HgZnS2 (Pna21), +1% biaxial strain in the (001) plane by HSE06 → volume 23.0 Å³/atom
BaCaSbF (P4/nmm, no. 129) by r²SCAN → mean electron mass 0.74 m_e
MgVO2 (C2/m, no. 12), -1% [100] uniaxial strain by HSE06 → net moment 0.00 μB/atom
HfZrTi2Ta4Ge4 (Amm2), at 4 GPa by GGA-PBEsol → density of states within about 0.4 eV of the Fermi level 0.543 states/eV per atom
CdB (R-3m) by vdW-DF-cx → density of states within about 0.2 eV of the Fermi level 0.302 states/eV per atom, mean Fermi velocity 9.430 10⁵ m/s
TiSi2-type RuAl2, at p = 3 GPa by LDA → volume 13.3 Å³/atom
RbPtO6Br (P312) by CAM-B3LYP → calculated band gap 5.96 eV
Zn2OSe (I-42d, no. 122) by TPSSh → calculated band gap 1.39 eV